Simulation summary

C20H14Cl6Hg3N4 (P-1) / r²SCAN+rVV10 / H 1s electron count per atom (filled states): 0.7 / centre of gravity of the occupied H 1s states with respect to the top of the valence band: -5.63 eV / Cl 3p electron count per atom (filled states): 5.6 / centre of gravity of the occupied Cl 3p states with respect to the top of the valence band: -1.78 eV
tetragonal LaZn2Sn2 (I4/mmm) / DFT-r2SCAN / product of resistivity and electron mean free path along the least favourable axis: 149 ×10⁻¹⁶ Ω m²
orthorhombic MnVO4 (Cmcm) / r²SCAN+U / electron effective mass along c: 1.2 mₑ / electron m* (∥ b): 4.2 mₑ
Ca3Pd3Sn (Cmcm) / DFT-r2SCAN / Fermi-level DOS projected onto Ca 3d orbitals (per eV per Ca atom): 0.35 / Fermi-level DOS projected onto Pd 4d orbitals (per eV per Pd atom): 0.25 / Fermi-level DOS projected onto Sn 5s orbitals (per eV per Sn atom): 0.069 / Fermi-level DOS projected onto Sn 5p orbitals (per eV per Sn atom): 0.69
hexagonal Y3Zr3IrTe2 (P-62m) / DFT-r2SCAN / interband ε2 at 3 eV: 12 / interband ε2 at 5 eV: 8.0
orthorhombic ZrRu6Al5 (Immm) / DFT-r2SCAN / product of resistivity and electron mean free path along the least favourable axis: 12.5 ×10⁻¹⁶ Ω m²
hexagonal CeCrGe3 (P63/mmc) / DFT-r2SCAN / interband ε2 at 0.5 eV: 40 / interband ε2 at 0.75 eV: 29 / interband ε2 at 1 eV: 24 / interband ε2 at 1.25 eV: 26 / interband ε2 at 1.5 eV: 27 / interband ε2 at 2 eV: 26
monoclinic Zr3Ni7P4 (C2/m) / DFT-r2SCAN / mean ε2 over 800–2500 nm (interband only, no Drude term): 32
orthorhombic GdPdSi (Pmmn) / DFT-r2SCAN / Fermi-level DOS projected onto Gd 5d orbitals (per eV per Gd atom): 0.35 / Fermi-level DOS projected onto Gd 4f orbitals (per eV per Gd atom): 0.030 / Fermi-level DOS projected onto Pd 4d orbitals (per eV per Pd atom): 0.17 / Fermi-level DOS projected onto Si 3p orbitals (per eV per Si atom): 0.33
trigonal K3Ac(BO3)2 (P-3m1) / DFT-r2SCAN / K 3p electron count per atom (filled states): 5.9 / centre of gravity of the occupied K 3p states with respect to the top of the valence band: -12.77 eV / Ac 6d electron count per atom (filled states): 1.1 / centre of gravity of the occupied Ac 6d states with respect to the top of the valence band: -3.00 eV / Ac 5f electron count per atom (filled states): 0.5 / centre of gravity of the occupied Ac 5f states with respect to the top of the valence band: -2.24 eV
monoclinic LiBeInBr4 (P21/m) / r²SCAN+rVV10 / In 5s electron count per atom (filled states): 1.9 / centre of gravity of the occupied In 5s states with respect to the top of the valence band: -2.11 eV / In 5p electron count per atom (filled states): 0.7 / Br 4p electron count per atom (filled states): 5.4 / centre of gravity of the occupied Br 4p states with respect to the top of the valence band: -2.21 eV
tetragonal Ta4Nb3Fe (P4/mmm) / DFT-r2SCAN / hyperbolic bandwidth: 0.00 eV / mean ε2 over 800–2500 nm (interband only, no Drude term): 42
Y4Ge2N (I4/mmm) / DFT-r2SCAN / principal EFG component Vzz at the Ge site: -5.57 ×10²¹ V/m² / quadrupole asymmetry parameter for germanium: 0.00 / Ge quadrupolar coupling magnitude: 26.4 MHz / highest NQR transition frequency for Ge: 4.40 MHz / principal EFG component Vzz at the N site: 3.93 ×10²¹ V/m² / quadrupole asymmetry parameter for nitrogen: 0.00
hexagonal Sc3RhPdGa3Ge (P-6) / DFT-r2SCAN / Fermi-level DOS projected onto Ge 4p orbitals (per eV per Ge atom): 0.14
Ba2SrAu (Pnna) / DFT-r2SCAN / ΔEf: -0.44 eV/atom
tetragonal SrLa2YCo (P4/mmm) / DFT-r2SCAN / cell volume per atom: 34.3 Å3/atom
tetragonal Sc2CuSb4 (P-4m2) / DFT-r2SCAN / Sb 5p electron count per atom (filled states): 3.6 / occupied Sb 5p band center relative to the Fermi level: -3.06 eV
tetragonal Mg2Ga8Al (P4/mmm) / DFT-r2SCAN / bulk elastic modulus: 59 GPa
tetragonal CdIn2SiAs4 (I-42m) / r²SCAN+rVV10 / bulk elastic modulus: 65 GPa
LaRh4Bi12 (Im-3) / r²SCAN+rVV10 / bulk elastic modulus: 81 GPa
orthorhombic Ni2Pd2Pt (Immm) / DFT-r2SCAN / product of resistivity and electron mean free path along the least favourable axis: 11.1 ×10⁻¹⁶ Ω m² / current spin polarisation P: 26 %
monoclinic CsHgHF6 (Cm) / DFT-r2SCAN / electron effective mass along c: 2.0 mₑ / conduction-band effective mass along the bc-plane normal: 17 mₑ
cubic Ir2CoGa (Fm-3m), Mössbauer signal from 193Ir nuclei / DFT-r2SCAN / Ir isomer shift relative to Ir metal: -0.80 mm/s / electric quadrupole splitting at the iridium nucleus: 0.00 mm/s
hexagonal FeNiGe (P63/mmc) / DFT-r2SCAN / net magnetization: 0.00 μ_B/atom
monoclinic Tl2MnU2Se6 (C2/m) / r²SCAN+rVV10 / first-neighbor distance r(Mn–Se): 2.73 Å / first-neighbor distance r(U–Se): 2.82 Å / first-neighbor distance r(Tl–Se): 3.27 Å
tetragonal La4Ir2Pt (I-42d) / DFT-r2SCAN / plasma energy: 1.43 eV / vF,rms: 4.10 ×10⁵ m/s / resistivity–mean free path product (ρλ): 108 ×10⁻¹⁶ Ω m² / lowest free-carrier plasma energy: 1.34 eV / plasma frequency along the direction where it is highest: 1.48 eV / ρ0λ along the best axis: 103 ×10⁻¹⁶ Ω m²
orthorhombic SrLaAuSe2S (Cmcm) / r²SCAN+rVV10 shifted to the HSE06 gap / calculated absorption onset energy minus bandgap: 0.10 eV / photon energy hν at the 10 per micron onset of direct absorption: 2.98 eV / α at 589 nm (direct transitions only): 0.28 per μm / η_max of an ideal 0.5 μm thick solar cell (direct transitions only): 18.0 %
monoclinic Ag2Hg7P8Br6 (C2/m) / r²SCAN + spin-orbit coupling / r2SCAN-calculated gap including spin-orbit effects: 1.01 eV
InMo6Se4S4 (P1) / DFT-r2SCAN / cell volume per atom: 20.1 Å3/atom
orthorhombic VWB2 (Amm2) / DFT-r2SCAN / volume-normalized absorption cross section of a small nanosphere in water (400–700 nm): 15 μm²/μm³ / volume-normalized absorption cross section of a small nanosphere in water (700–1350 nm): 5.1 μm²/μm³
monoclinic AcTc2O8Br (C2/m) / DFT-r2SCAN / average Bader volume of Ac: 22.7 Å³ / average Bader volume of Tc: 11.6 Å³ / average Bader volume of O: 19.2 Å³ / average Bader volume of Br: 41.4 Å³
hexagonal GdDyH2Br4 (P-6m2) / r²SCAN+rVV10 shifted to the HSE06 gap / zero-frequency electronic refractive index: 2.03 / electronic part of the relative permittivity (εel): 4.12 / refractive index n (λ = 589 nm): 2.08 / static electronic birefringence: 0.065 / Δn(589 nm): 0.075 / Abbe value: 31